## HfSiO4 (I41/amd), B on Si's site next to a vacancy of O, charge +1, Cs symmetry, local vibrational mode: the 2nd highest of 3
HSE06 at r2SCAN's lattice results
remark: its lab check passed, but had no case like this; may lie within the host's longitudinal optical band
harmonic wavenumber: 1178 cm-1

## orthorhombic HfO2 (Pca2_1), C incorporated on the O sublattice, charge +2, at a 4-fold site of O, C1 symmetry, local vibrational mode: the highest of 2, mainly a stretch of O-C
r2SCAN meta-GGA results
remark: its lab check passed, but had no case like this
harmonic wavenumber: 865 cm-1
harmonic wavenumber (¹³C in place of ¹²C at the defect's C): 846 cm-1
harmonic wavenumber (¹⁸O in place of ¹⁶O at an O 1.48 Å from the defect's C): 850 cm-1

## pristine Rh(111) slab, band of the bend of NH bonded to N and two Rh (the higher in wavenumber of 2 such; one mode per cell) at the reacting site after the step N2H4 → NHNH2* + H* (N2H4 dissociates at a bond to H), 1.0 nm² cell
DFT (PBEsol) results
remark: such values missed their lab check in r2SCAN+rVV10; the product may have lower forms
harmonic wavenumber: 1256 cm-1

## Ru(0001), with a quarter layer of O in hcp hollows (2×2), band of the skeletal bend at N bonded to two C, Ru and Ti (mixed with the Ti-N stretch of N bonded to two C, Ru and Ti; the higher in wavenumber of 2 such; one mode per cell) at the reacting site after the step Ti(NMe2)4 → Ti(NMe2)3* + NMe2*, 1.0 nm² cell
rev-vdW-DF2 results
remark: such values missed their lab check in r2SCAN+rVV10; the product may have lower forms
harmonic wavenumber: 493 cm-1

## cuprite (Cu2O), H interstitial, charge +1, Cs symmetry, local vibrational mode: the 2nd highest of 6 found about its light atoms, a bend or wag of H across its bond to O
r2SCAN meta-GGA results
remark: the structure may be metastable in r2SCAN
harmonic wavenumber: 883 cm-1
harmonic wavenumber (¹⁸O in place of ¹⁶O at an O 0.98 Å from the defect's H): 880 cm-1

## amorphous SiO2 with 4.1 OH per nm², band of the umbrella of CH3 bonded to C (mixed with the bend of CH bonded to two C and Ru; C-C stretch of CH bonded to two C and Ru; one mode per cell) at the reacting site before the step O-H* + O-Ru(EtCp)* → (O)2Ru* + EtCpH (earlier: Ru(EtCp)(dmpd) binds at O-H and loses dmpd as Hdmpd; dmpd = 2,4-dimethylpentadienyl), 1.5 nm² cell
r2SCAN+rVV10 results
remark: such values missed their lab check in r2SCAN+rVV10; one small patch, and a learned potential made the glass
harmonic wavenumber: 1387 cm-1

## adsorbate-free Si(001)-(2x1), band of the rock of SnH3 bonded to Ge (2 modes per cell) at the reacting site after the step SnH4(g) → SnH3* + H* (at neighbouring atoms of two dimers in one row (bare Ge and bare Ge)), 2.4 nm² cell
r2SCAN+rVV10 results
remark: the product may have lower forms
harmonic wavenumber (intensity-weighted mean): 378 cm-1
harmonic wavenumber with D in place of H: 277 cm-1

## wurtzite AlN (P6_3mc), complex formed by Sc incorporated on the Al sublattice and B incorporated on the Al sublattice, charge +1, Cs symmetry, local vibrational mode: the highest of 2, mainly a stretch of N-B
HSE06 at r2SCAN's lattice results
harmonic wavenumber: 1065 cm-1